DFT results

We ran the study of a defect (r2SCAN+rVV10, along one configuration coordinate) on a Sb dopant on a Te site (SbTe) in CdBeTe$_2$ (I$\bar{4}$2d) and found that its RT width of the acceptor PL band is 0.27 eV and its defect Huang-Rhys factor S is 8.3. We ran the study of a defect (r2SCAN+rVV10, along one configuration coordinate) on a P dopant on a S site (PS) in GeS$_2$-II and found that its RT width of the acceptor PL band is 0.33 eV and its defect Huang-Rhys factor S is 8.3. When a K dopant on a Ba site (KBa) in Ba$_4$ZrSe$_6$ (R$\bar{3}$c) is calculated with the study of a defect (r2SCAN, along one configuration coordinate), the RT width of the acceptor PL band is 0.39 eV and the defect Huang-Rhys factor S is 27.6. We ran r²SCAN on a P dopant on a S site (PS) in Na$_4$Zn$_3$S$_5$ (Pnma) and found that its RT width of the acceptor PL band is 0.44 eV and its defect Huang-Rhys factor S is 22.4. When a N dopant on an O site (NO) in antifluorite K$_2$O is calculated with r²SCAN, the RT width of the acceptor PL band is 0.45 eV and the defect Huang-Rhys factor S is 18.2. We ran the study of a defect (r2SCAN, along one configuration coordinate) on Mg on Al's site in BeAl10Si5C4N12 (P3m1) and found that its RT width of the acceptor PL band is 0.57 eV and its defect Huang-Rhys factor S is 7.5. We ran the study of a defect (r2SCAN, along one configuration coordinate) on a C dopant on a N site (CN) in Li$_5$MgNbN$_4$ (Pmmn) and found that its RT width of the acceptor PL band is 0.52 eV and its defect Huang-Rhys factor S is 8.0. When an In dopant on a Sn site (InSn) in RhSnCl$_5$ (P2$_1$2$_1$2$_1$) is calculated with the study of a defect (r2SCAN+rVV10, along one configuration coordinate) (remark: relaxed again to a b axis 7% shorter than its try's), the RT width of the acceptor PL band is 0.29 eV and the defect Huang-Rhys factor S is 9.1.